{"compound": "NiPtTi2Si2", "space_group": "R3m", "system": "Y atom occupying a Ti lattice site (10-fold site), 1 out of 8", "method": "r²SCAN", "length of lattice vector a [Å]": 4.087, "c-axis length [Å]": 20.00, "⟨d⟩ from the doped site to its 10 NNs [Å]": 2.807, "atomic volume change ΔΩ/Ω0 [%]": 3.334}
{"compound": "Ga5NP4", "space_group": "I-4", "method": "GFN1-xTB (tight binding)", "c44 [GPa]": 51.45, "highest phonon frequency at q = 0 for the cell used in the calculation [cm⁻¹]": 364.8, "Voigt-Reuss-Hill Poisson ratio ν_VRH": 0.262, "HV (empirical estimate) [GPa]": 6.107, "polycrystalline P-wave velocity [km/s]": 5.620, "shear sound speed (polycrystalline) [km/s]": 3.194}
{"compound": "UCoGa5", "space_group": "P4/mmm", "system": "Ir substituting for Co, 1 in 4", "method": "LDA", "energy of substitution [eV]": -0.53}
{"compound": "AlAu6Pd2", "system": "(100) film, roughly 14 angstroms thick, using the ordered phase's crystallographic axes, outermost gold atoms replaced by copper", "method": "AM05", "DOS near EF (about ±0.2 eV) [states/eV per atom]": 0.328}
{"compound": "HgCdZnO3", "space_group": "C2/m", "method": "BEEF-vdW", "remark": "doubtful: the gap is so narrow that the bands may be inverted", "average electron effective mass [m_0]": 0.23}
{"compound": "(110) RuWTaTi surface", "space_group": "P4mm", "system": "4.4 Å slab", "method": "HSE", "DOS near EF (about ±0.2 eV) [states/eV per atom]": 0.903}
{"compound": "WTa", "space_group": "P-1", "system": "neutral interstitial N, 32 atoms per supercell", "method": "r²SCAN", "DOS near EF (about ±0.4 eV) [states/eV per atom]": 0.575}
{"compound": "ordered K0.2Na0.8I", "space_group": "Immm", "system": "Ca atom occupying a K lattice site, 1 out of 5", "method": "r²SCAN", "calculated widest gap in the density of states around EF [eV]": 4.306, "calculated electronic gap between occupied and empty levels [eV]": 0.000}
{"compound": "1T-PtSe2", "space_group": "P-3m1", "system": "V substituting for Pt, 1 in 9", "method": "rVV10", "energy of substitution [eV]": -0.21}
{"compound": "Zr2TiGeO8", "space_group": "Imm2", "method": "HSE", "calculated smallest direct gap [eV]": 3.814}
{"compound": "ordered SrS0.2Se0.8", "space_group": "I4/mmm", "method": "GGA-PBEsol", "bulk modulus B0 [GPa]": 47}
{"compound": "Sc6S5", "space_group": "C2/m", "method": "PET-OMAD-S (machine-learned potential)", "bulk modulus B0 [GPa]": 103}
{"compound": "Au3Pt2Y3", "space_group": "P31m", "system": "Lu atom occupying an Y lattice site, 1 out of 9", "method": "AM05+U", "DOS near EF (about ±0.4 eV) [states/eV per atom]": 0.553}
{"compound": "Mn2LaSiN", "space_group": "Cmcm", "method": "GGA-PBEsol", "remark": "not the ground state", "DOS near EF (about ±0.2 eV) [states/eV per atom]": 0.675, "spin polarization P close to the Fermi level [%]": -19.36, "Voigt–Reuss–Hill shear modulus [GPa]": 78.63, "Hill-averaged Young's modulus [GPa]": 202.4, "highest spin moment of any atom [Bohr magnetons]": 1.132, "Voigt-Reuss-Hill Poisson ratio ν_VRH": 0.287}
{"compound": "Sn2Pd4Ca", "space_group": "I4/mcm", "method": "r²SCAN", "DOS near EF (about ±0.4 eV) [states/eV per atom]": 0.372}
{"compound": "(110) BiNiIn surface", "space_group": "F-43m", "system": "9.0 Å slab", "method": "optPBE-vdW", "remark": "doubtful: it includes the strain energy of another functional's geometry", "surface energy γ [J/m²]": 0.53}
{"compound": "BaPdGa", "space_group": "P213", "system": "(110) surface, 9.6 Å film", "method": "HSE12", "electron work function [eV]": 2.22}
{"compound": "Cu5Au4Pt", "space_group": "P4/mmm", "method": "EAM (force field)", "Voigt–Reuss–Hill shear modulus [GPa]": 40.20, "Hill-averaged Young's modulus [GPa]": 110.0, "c11 [GPa]": 217.9, "c12 [GPa]": 96.98, "c13 [GPa]": 124.1, "c33 [GPa]": 142.7}
{"compound": "AlCoV2", "space_group": "I4/mmm", "system": "neutral vanadium vacancy defect (next to 5 Al, 4 Co and 5 V), 32-atom supercell, elemental reference states", "method": "GGA-PBEsol", "E_f [eV]": 3.02}
{"compound": "Al4In2P5As", "space_group": "P3m1", "system": "neutral Al vacancy defect (site 3 of 4), 48 atoms per supercell", "method": "r²SCAN", "remark": "doubtful: the moment doesn't fit the electron count, so bands are partly filled on this k-mesh", "net spin magnetisation per cell [Bohr magnetons]": 1.444, "highest spin moment of any atom [Bohr magnetons]": 0.287}
{"compound": "Ca4GeS5", "system": "(100) film, roughly 9 angstroms thick, using the ordered phase's crystallographic axes, outermost calcium atoms replaced by cadmium", "method": "r²SCAN", "valence band maximum below the vacuum level [eV]": 5.21}
{"compound": "(110) NbTa2TiC4 surface", "space_group": "P4mm", "system": "6.6 Å slab", "method": "HSE", "remark": "doubtful", "electron work function [eV]": 3.37}
{"compound": "HfSn2SiO6", "space_group": "R3", "method": "r²SCAN", "average electron effective mass [m_0]": 0.97}
{"compound": "(100) Cu3Pt surface", "space_group": "I4/mmm", "system": "7.4 Å slab", "method": "HSE", "remark": "doubtful: it includes the strain energy of another functional's geometry", "surface energy γ [J/m²]": 1.57}